Computed values

## aqueous [Cu(C<sub>7</sub>H<sub>6</sub>N<sub>2</sub>)(OH)] complex, linear, singlet, ligand bound by 1 ring N, protonated at ring N; ligand, in any protonation state: benzimidazole
ωB97M-V/SMD//B3LYP-D4 with no outer waters results
partial charge on Cu from IAO population analysis: 0.67 e
intrinsic atomic orbital charge on the benzimidazole ligand: 0.15 e
IAO partial charge of the OH ligand: -0.82 e
most positive IAO partial charge among the hydrogen atoms: 0.376 e

## aqueous [CuBr(H<sub>2</sub>O)<sub>3</sub>] complex, distorted tetrahedral, singlet
ωB97M-V/SMD//B3LYP-D4 with no outer waters results
partial charge on Cu from IAO population analysis: 0.65 e
IAO partial charge on coordinated Br: -0.80 e
mean IAO partial charge on the H₂O ligands: 0.05 e
most positive IAO partial charge among the hydrogen atoms: 0.425 e

## aqueous [CuF3(OH)]²⁻, square planar, doublet
ωB97M-V/SMD//B3LYP-D4 with no outer waters results
partial charge on Cu from IAO population analysis: 1.44 e
average IAO charge per F ligand: -0.87 e
IAO partial charge of the OH ligand: -0.83 e
most positive IAO partial charge among the hydrogen atoms: 0.358 e
spin population on Cu: 0.74

## aqueous [Cu(NH3)2]⁺, linear, singlet
ωB97M-V/SMD//B3LYP-D4 with no outer waters results
partial charge on Cu from IAO population analysis: 0.69 e
avg. IAO charge per bound NH3: 0.16 e
most positive IAO partial charge among the hydrogen atoms: 0.345 e

## aqueous [Cu(C<sub>6</sub>H<sub>6</sub>O<sub>7</sub>)(H<sub>2</sub>O)<sub>3</sub>] complex, octahedral, doublet, ligand bound by 1 alcohol OH and 2 carboxyl O, protonated at carboxyl O and coordinated alcohol O; ligand, in any protonation state: citrate
ωB97M-V/SMD//B3LYP-D4 with no outer waters results
partial charge on Cu from IAO population analysis: 1.43 e
intrinsic atomic orbital charge on the citrate ligand: -1.65 e
mean IAO partial charge on the H₂O ligands: 0.07 e
most positive IAO partial charge among the hydrogen atoms: 0.438 e
spin population on Cu: 0.77

## monoanion [Cu(C<sub>3</sub>H<sub>5</sub>NO<sub>2</sub>S)(H<sub>2</sub>O)]⁻ in water solution, distorted T-shaped, singlet, ligand bound by 1 amine N and 1 thiol S; ligand, in any protonation state: L-cysteinate
ωB97M-V/SMD//B3LYP-D4 with no outer waters results
partial charge on Cu from IAO population analysis: 0.62 e
intrinsic atomic orbital charge on the L-cysteinate ligand: -1.71 e
intrinsic atomic orbital (IAO) charge of the aqua ligand: 0.08 e
most positive IAO partial charge among the hydrogen atoms: 0.435 e

## [Cu(CN)(H<sub>2</sub>O)<sub>4</sub>]⁺ in aqueous solution, square pyramidal, doublet, ligand bound by 1 C; ligand, in any protonation state: cyanide
ωB97M-V/SMD//B3LYP-D4 with no outer waters results
partial charge on Cu from IAO population analysis: 1.38 e
net charge on the CN ligand from IAO population analysis: -0.73 e
mean IAO partial charge on the H₂O ligands: 0.09 e
most positive IAO partial charge among the hydrogen atoms: 0.442 e
spin population on Cu: 0.74

## aqueous [Cu(C2H8N2)2(H2O)2]²⁺, octahedral, doublet, ligand bound by 4 amine N; ligand, in any protonation state: ethylenediamine
ωB97M-V/SMD//B3LYP-D4 with no outer waters results
partial charge on Cu from IAO population analysis: 1.30 e
mean intrinsic atomic orbital charge per ethylenediamine ligand: 0.32 e
mean IAO partial charge on the H₂O ligands: 0.03 e
most positive IAO partial charge among the hydrogen atoms: 0.416 e
spin population on Cu: 0.67

## aqueous [Cu(C<sub>6</sub>H<sub>4</sub>NO<sub>2</sub>)(H<sub>2</sub>O)] complex, distorted T-shaped, singlet, ligand bound by 1 carboxyl O and 1 ring N; ligand, in any protonation state: picolinate
ωB97M-V/SMD//B3LYP-D4 with no outer waters results
remark: a structure keeps a stray imaginary mode
partial charge on Cu from IAO population analysis: 0.73 e
intrinsic atomic orbital charge on the picolinate ligand: -0.83 e
intrinsic atomic orbital (IAO) charge of the aqua ligand: 0.10 e
most positive IAO partial charge among the hydrogen atoms: 0.442 e